| compound | space group | method | calculated lowest direct band-gap energy E_dir [eV] | max. atomic spin moment ms [μ_B] |
|---|---|---|---|---|
| LiFe2IO6 | R3 | hybrid DFT (HSE06) | 3.140 | 4.080 |